RPBE//rev-vdW-DF2 predicts that CH3CH(CH3)CH2C(CH3)CH3(ads) on Ru(10-15) (remark: the same calculation in rev-vdW-DF2 missed its lab check) has a formation energy ΔE_f with respect to gaseous CH4 and H2 of 5.82 eV.